wurtzite Ga0.75Sc0.25N doped with 2.08% Y on the cation sites, no applied stress, one SQS realization with cell contents Ga35Sc12YN48, uniformly poled (one domain)
functional: PBEsol
remark: the same calculation in r2SCAN+rVV10 missed its lab check
piezoelectric constant d33: 10.3 pm/V
piezoelectric constant d31: -4.1 pm/V
piezoelectric constant d15: -3.8 pm/V
piezoelectric constant d33,f of a clamped film (along c): 6.39 pm/V

Ca-Ti co-doped wurtzite Al0.67Sc0.33N with 4.17% Ca and 4.17% Ti on the cation sites, no applied stress, one SQS realization with cell contents Al28Sc16Ti2Ca2N48, uniformly poled (one domain)
functional: PBEsol
remark: the same calculation in r2SCAN+rVV10 missed its lab check
piezoelectric constant d33: 38.2 pm/V
piezoelectric constant d31: -13.6 pm/V
piezoelectric constant d15: -2.7 pm/V
piezoelectric constant d33,f of a clamped film (along c): 16.73 pm/V

polar orthorhombic (Pca21) Hf0.5Zr0.5O2 with Sm on 6.25% of the cation sites and compensating vacancies on 1.56% of the O sites, stress-free, one quasi-random Hf15Zr15Sm2O63 cell, single domain, axis 1 the long one and 3 along the polarization as counted from fluorite
functional: r2SCAN
remark: not checked against measurements
piezoelectric constant d33: -2.0 pm/V
piezoelectric constant d31: -3.2 pm/V
piezoelectric constant d32: -2.6 pm/V
piezoelectric constant d15: -3.7 pm/V
piezoelectric constant d24: 7.5 pm/V
piezoelectric constant d33,f of a clamped film (along c): -3.80 pm/V

wurtzite AlN with As on 8.33% of the anion sites, stress-free, Al48N44As4 cell, single domain
functional: HSE06
remark: the same calculation in r2SCAN+rVV10 missed its lab check
piezoelectric constant d33: 4.8 pm/V
piezoelectric constant d31: -1.9 pm/V
piezoelectric constant d15: -2.7 pm/V
piezoelectric constant d33,f of a clamped film (along c): 3.85 pm/V